[r²SCAN+U] Rb4Co3F12 in C2/m (remark: the magnetic order is undecided): largest atomic moment = 3.07 μB, magnetisation = 0.21 T, lead of parallel spins over the best other order = -50 meV per magnetic atom
[DFT-r2SCAN] LiCrS in F4̄3m, no. 216: largest atomic moment = 3.72 μB, magnetisation = 0.00 T, lead of parallel spins over the best other order = -271 meV per magnetic atom
[DFT-r2SCAN] CoBeAs in Pnma, no. 62: largest atomic moment = 0.80 μB, magnetisation = 0.25 T, size of the spin polarisation at Fermi level = 8 %, lead of parallel spins over the best other order = 8.1 meV per magnetic atom
[DFT-PBE] Au₂MnIn in Fm3̄m, no. 225: largest atomic moment = 3.99 μB, magnetisation = 0.64 T, size of the spin polarisation at Fermi level = 34 %, lead of parallel spins over the best other order = 36 meV per magnetic atom
[DFT-r2SCAN] TcCoSi in Pnma, no. 62: largest atomic moment = 0.56 μB, magnetisation = 0.00 T, size of the spin polarisation at Fermi level = 0.0 %, lead of parallel spins over the best other order = -5 meV per magnetic atom
[r²SCAN+U] Ra₂TiMoO₆ in I4/mmm, no. 139: largest atomic moment = 1.08 μB, magnetisation = 0.00 T, lead of parallel spins over the best other order = -57 meV per magnetic atom
[PBE+U] LiAlV₄O₆ in C2/m, no. 12: largest atomic moment = 2.17 μB, magnetisation = 0.00 T, lead of parallel spins over the best other order = -273 meV per magnetic atom
[DFT-PBE] WMnFe₂ in F4̄3m, no. 216: largest atomic moment = 2.52 μB, magnetisation = 1.18 T, size of the spin polarisation at Fermi level = 18 %, lead of parallel spins over the best other order = 85 meV per magnetic atom